DFT results

Task: estimate the HSE06 with independent particles result for RaMnPF (No. 129).
Answer: electronic permittivity by independent particles on HSE06's bands 5.93 and absorption coefficient at 248 nm on HSE06's bands 74.44 per μm

Task: estimate the HSE06 hybrid DFT result for NaBiTe2 (No. 166).
Answer: lattice thermal conductivity in its best direction at 300 K by the Boltzmann equation in HSE06 1.05 W/(m K)